DFT-r2SCAN predicts that the Mössbauer hyperfine parameters of 197Au in Au2 La6 N1 Ni1 [No. 14] has a quadrupole splitting (Au) of 1.80 mm/s, a field gradient Vzz (Au) of 15.5 ×10²¹ V/m² and a field gradient's asymmetry (Au) of 0.78.
DFT-r2SCAN predicts that the Mössbauer hyperfine parameters of 197Au in Au2 Ba1 Ge2 [No. 139] has a quadrupole splitting (Au) of 0.32 mm/s, a field gradient Vzz (Au) of 3.02 ×10²¹ V/m² and a field gradient's asymmetry (Au) of 0.00.